Computed values

Calculations on the (100) surface of InAl4Sb5 (Imm2) (4.5 Å film) with vdW-DF-cx yield a valence band maximum below the vacuum level of 4.99 eV. With DFT-LDA, we obtain for neutral V_Al (site 3 of 3) in Al₆TaTi (Cmmm) (32-atom simulation cell) a D(E) averaged from about 0.4 eV below to about 0.4 eV above E_F of 0.428 states/eV per atom. Calculations on P_As in cubic boron arsenide (1 out of 27) with r2SCAN meta-GGA yield a lattice parameter a of 4.777 Å, an average distance from the dopant site to its 4 nearest neighbors of 1.995 Å and a relative variation of the volume per atom of -0.594 %. Calculations on Al2AsSb (R3m) with TPSS (remark: without LO-TO splitting) yield an ω_max(Γ) of 351 1/cm. With PET-OMat-S (machine-learned potential), we obtain for neutral Mg_Y (next to 6 Mg and 6 Y) in MgY₂ (R32) (in the yttrium-rich limit, using a cell of 24 atoms) a defect formation energy of 0.05 eV. With PW91, we obtain for CdKN₂Y (P-4m2) a theoretical E_gap of 0.18 eV. With DFT (PBE), we obtain for B2 CuPd (remark: doubtful) a D(E) averaged from about 0.4 eV below to about 0.4 eV above E_F of 0.650 states/eV per atom. Calculations on the (100) facet of Au₃CuSn₄ (C2/m) (10.8 Å thick film) with DFT (PBEsol) yield a nearest-neighbor distance averaged over all atoms of 2.639 Å, a film thickness measured between the outermost atomic centers of 10.18 Å and a shortest interatomic distance of 2.561 Å. With DFT (PBEsol), we obtain for the (11-20) facet of ordered In₀.₅Al₀.₅Sb (P3m1) (8.9 Å thick film) an electron affinity of 3.94 eV. Calculations on a sheet of PbSnO2 (P4mm) (3 layers) with HSE06@PBE yield a theoretical E_g^dir of 0.963 eV. With r2SCAN meta-GGA, we obtain for C_N (next to 4 Hf and 2 Zr) in ordered Hf₀.₇₅Zr₀.₂₅N (Pm-3m) (1 out of 16) a lattice parameter a of 4.538 Å, an average distance from the dopant site to its 6 nearest neighbors of 2.249 Å and a relative variation of the volume per atom of 0.520 %. With MS2, we obtain for AsBa₂P₂Pd₄Sb (I4mm) (remark: doubtful: it includes the strain energy of another functional's geometry) a mixing energy relative to BaPd₂PAs and BaPd₂PSb in the P4mm structure of 8.225 meV per atom.